Task: estimate the PBEsol on r2SCAN+rVV10 geometries result for Ge substituting for Zr at the 180° domain wall on (010) in ferroelectric orthorhombic (Pca2_1) ZrO2 (tetragonal order reversed and polar layers in registry across the DW (local Pbca structure), defect charge 0, site (0, 0, 0) of the nonpolar reference cell, 1 defect/54 Å² of DW, DW propagation by O displacement across the cation plane) (remark: not checked against measurements).
Answer: barrier for the wall to step through the defect (easier direction) 0.460 eV, barrier for the wall to step through the defect (harder direction) 0.793 eV, highest overall climb for the wall to pass the defect (easier direction) 1.020 eV, highest overall climb for the wall to pass the defect (harder direction) 1.020 eV and barrier for the same area of wall without the defect 0.650 eV

Q: What does ωB97M-V//ωB97X-D3(BJ) give for dissociative ionization of gaseous In(OH2) by electron impact yielding In⁺ + H2O + 2 e⁻ (remark: not checked against measurements)?
A: The thermochemical threshold energy at 0 K is 5.88 eV.

Q: What does HSE06+rVV10 on r2SCAN+rVV10 geometries give for one Mn atom on free-standing monolayer 1T-HfS2 with two S vacancies, one in each face and as close as they can be (remark: the same calculation in r2SCAN+rVV10 missed its lab check)?
A: The binding energy (at its deepest site, against the free atom, positive if bound) is 2.44 eV, the energy relative to the free atom (at the transition state for passing through) is -0.62 eV, the energy relative to an adatom on the pristine sheet (at its deepest site) is -0.61 eV and the energy relative to an adatom on the pristine sheet (at the transition state for passing through) is 1.22 eV.

Q: What does PBEsol give for Cu3Au-type ScIr3 (after r2SCAN structural relaxation)?
A: The product ρλ of resistivity and mean free path (constant mean free path) is 6.10 ×10⁻¹⁶ Ω m².

Q: What does PBEsol give for N interstitial at the coincidence-site-lattice interface between RhAl(110) and O-terminated α-SiO2(0001) (quartz) (areal solute density 1/1.25 nm⁻², commensurate 10:6 surface cells, θ = 0°, ε(SiO2) = 0.9%, -1.1%) (remark: not checked against measurements; an idealized interface, with no sites tried inside the SiO2; the partner has distorted)?
A: The segregation energy from an interstitial site in bulk RhAl (negative if bound) (most stable site) is -3.26 eV.

Task: estimate the PBEsol result for the band of the O-H stretch of OH bonded to Si (one mode per cell) at the reacting site before the step O-H* + SiMe3(NMe2) → O-SiMe3* + HNMe2 on dimerized Si(100)-(2×1) slab with one Si–OH and one Si–H bond per dimer (all Si–OH on the same side of the row) (1.2 nm² supercell) (remark: not checked against measurements; rough, from few k-points).
Answer: infrared intensity (per cell, summed over both in-plane directions) 68 km/mol

Task: estimate the binary-encounter-Bethe (BEB) theory on Hartree-Fock orbitals with an ωB97M-V threshold result for gaseous SbCl2(OEt) (name: dichloro(ethoxo)antimony) (remark: not checked against measurements).
Answer: total electron-impact ionization cross section at 12 eV 0.229 Å², total electron-impact ionization cross section at 15 eV 1.74 Å², total electron-impact ionization cross section at 20 eV 5.49 Å², total electron-impact ionization cross section at 30 eV 10.9 Å², total electron-impact ionization cross section at 50 eV 15.4 Å² and total electron-impact ionization cross section at 70 eV 16.3 Å²

Q: What does LAK on r2SCAN geometries give for an O atom (bonded to 1 In and 2 Ga; 3.17 Å from the defect) at interstitial H (charge +1; as a hydroxyl; nearest metals Ga at 2.5 Å, Ga at 2.5 Å, Ga at 2.7 Å, Ga at 2.8 Å and Ga at 3.1 Å) in a-InGaO (In:Ga = 1:5) (remark: such values missed their lab check; a learned potential made the glass)?
A: The quadrupole coupling C_Q of ¹⁷O is 5.16 MHz.